First-principles data

When tetragonal Co5NbSc4(101) surface (space group P4/mmm) (film thickness 12.1 Å) is calculated with HISS (remark: doubtful: it includes the strain energy of another functional's geometry), the surface energy is 2.16 J/m².
When monoclinic Bi4CaLi8Sr (space group P2/m) is calculated with vdW-DF3-opt2 (remark: doubtful: it includes the strain energy of another functional's geometry), the formation energy is -0.70 eV per atom.
When Cd substituting for Ga in TiMo2GaC2 (space group P63/mmc) (1 in 8) is calculated with SG4, the density of states within about 0.4 eV of the Fermi level is 0.428 states/eV per atom.
We ran DFT (LDA) on rhombohedral Cu2Ni2Ru(0001) surface (space group R-3m) (film thickness 10.2 Å) and found that its work function is 4.92 eV.
We ran TASK on tetragonal Fe6GaGe (space group P4/mmm) and found that its density of states within about 0.4 eV of the Fermi level is 0.537 states/eV per atom, its spin polarisation near the Fermi level is -31.61 % and its largest spin moment on one atom is 2.755 μB.
We ran DFT (r2SCAN) on Sb-site Cd in famatinite Cu3S4Sb (1/4 substitution) and found that its substitution energy is -0.43 eV.
We ran MACE-MPA-0 (machine-learned potential) on Pb6S2TeSe3 (space group Cm) and found that its transverse speed of sound in a polycrystal is 1.655 km/s and its elastic Debye temperature is 176.6 K.
When vanadium-site Mn (8-fold site) in hexagonal As3CV5 (space group P6_3/mcm) (1/20 substitution) is calculated with PET-OMat-S (machine-learned potential), the substitution energy is 0.42 eV.
When tetragonal AuInLaZn2(100) surface (space group I-4m2) (film thickness 6.5 Å) is calculated with DFT (PBEsol), the computed band gap is 0.00 eV.
We ran hybrid DFT (HSE06) on Cu substituting for Zn (site 3 of 5) in MgZn5O6 (space group Pm) (1 in 10) and found that its computed gap between filled and empty levels is 2.485 eV, its net spin moment of the cell is 1 μB and its largest spin moment on one atom is 0.777 μB.
We ran EV93 on tetragonal IrMnTi4 (space group P4/mmm) and found that its density of states within about 0.4 eV of the Fermi level is 1.149 states/eV per atom, its spin polarisation near the Fermi level is -17.16 % and its largest spin moment on one atom is 0.862 μB.
When rhombohedral HgSTe4Zn4(11-20) surface (space group R3m) (film thickness 6.4 Å) is calculated with DFT (r2SCAN), the ionization energy is 5.53 eV.